formula	space group	method	result
intermetallic ZrRh₆Ga₅	Cmmm, no. 65	r²SCAN	imaginary part of the interband dielectric function at 3 eV 17; imaginary part of the interband dielectric function at 5 eV 9.6
intermetallic Zr₂IrAl₃	P6₃/mmc, no. 194	r²SCAN	imaginary part of the interband dielectric function at 0.5 eV 40; imaginary part of the interband dielectric function at 0.75 eV 29; imaginary part of the interband dielectric function at 1 eV 29; imaginary part of the interband dielectric function at 1.25 eV 24; imaginary part of the interband dielectric function at 1.5 eV 25; imaginary part of the interband dielectric function at 2 eV 20
Sr3In8Sn3	Immm	r²SCAN	imaginary part of the interband dielectric function at 3 eV 12; imaginary part of the interband dielectric function at 5 eV 3.4
Mg3RhGa	Cmcm	r²SCAN	imaginary part of the interband dielectric function at 3 eV 14; imaginary part of the interband dielectric function at 5 eV 5.5
Rh2ZnIn	Fm-3m	r²SCAN	imaginary part of the interband dielectric function at 0.5 eV 13; imaginary part of the interband dielectric function at 0.75 eV 14; imaginary part of the interband dielectric function at 1 eV 16; imaginary part of the interband dielectric function at 1.25 eV 17; imaginary part of the interband dielectric function at 1.5 eV 19; imaginary part of the interband dielectric function at 2 eV 20
intermetallic Zr₄CoGa₁₂	Im3̄m, no. 229	r²SCAN	imaginary part of the interband dielectric function at 3 eV 17; imaginary part of the interband dielectric function at 5 eV 12
cobalt gold selenide CoAuSe₂	P2₁/m, no. 11	r²SCAN	imaginary part of the interband dielectric function at 0.5 eV 0.00; imaginary part of the interband dielectric function at 0.75 eV 0.03; imaginary part of the interband dielectric function at 1 eV 0.39; imaginary part of the interband dielectric function at 1.25 eV 6.6; imaginary part of the interband dielectric function at 1.5 eV 12; imaginary part of the interband dielectric function at 2 eV 17
tricopper silicide (Cu₃Si)	I4/mmm, no. 139	r²SCAN	imaginary part of the interband dielectric function at 0.5 eV 54; imaginary part of the interband dielectric function at 0.75 eV 37; imaginary part of the interband dielectric function at 1 eV 30; imaginary part of the interband dielectric function at 1.25 eV 32; imaginary part of the interband dielectric function at 1.5 eV 19; imaginary part of the interband dielectric function at 2 eV 8.2
yttrium silver indium germanide Y₃AgIn₃Ge₂	P6̄2m, no. 189	r²SCAN	imaginary part of the interband dielectric function at 0.5 eV 30; imaginary part of the interband dielectric function at 0.75 eV 51; imaginary part of the interband dielectric function at 1 eV 38; imaginary part of the interband dielectric function at 1.25 eV 34; imaginary part of the interband dielectric function at 1.5 eV 27; imaginary part of the interband dielectric function at 2 eV 23
intermetallic ZrNiIn	Pmma, no. 51	r²SCAN	imaginary part of the interband dielectric function at 3 eV 18; imaginary part of the interband dielectric function at 5 eV 9.5
intermetallic Ta₆W₅Rh	Immm, no. 71	r²SCAN	imaginary part of the interband dielectric function at 0.5 eV 99; imaginary part of the interband dielectric function at 0.75 eV 65; imaginary part of the interband dielectric function at 1 eV 44; imaginary part of the interband dielectric function at 1.25 eV 35; imaginary part of the interband dielectric function at 1.5 eV 34; imaginary part of the interband dielectric function at 2 eV 24
CuZnAl	Pnma	r²SCAN	imaginary part of the interband dielectric function at 3 eV 17; imaginary part of the interband dielectric function at 5 eV 5.0
hafnium manganese antimonide HfMnSb₂	P3̄m1, no. 164	r²SCAN	imaginary part of the interband dielectric function at 3 eV 14; imaginary part of the interband dielectric function at 5 eV 10
strontium ruthenium iridium germanide SrRuIrGe₂	I4̄m2, no. 119	r²SCAN	imaginary part of the interband dielectric function at 0.5 eV 19; imaginary part of the interband dielectric function at 0.75 eV 10; imaginary part of the interband dielectric function at 1 eV 12; imaginary part of the interband dielectric function at 1.25 eV 16; imaginary part of the interband dielectric function at 1.5 eV 17; imaginary part of the interband dielectric function at 2 eV 15
intermetallic AuInGa₄	C2/m, no. 12	r²SCAN	imaginary part of the interband dielectric function at 3 eV 10; imaginary part of the interband dielectric function at 5 eV 2.4
platinum germanide Pt₂Ge	Pnma, no. 62	r²SCAN	imaginary part of the interband dielectric function at 0.5 eV 24; imaginary part of the interband dielectric function at 0.75 eV 13; imaginary part of the interband dielectric function at 1 eV 15; imaginary part of the interband dielectric function at 1.25 eV 22; imaginary part of the interband dielectric function at 1.5 eV 27; imaginary part of the interband dielectric function at 2 eV 26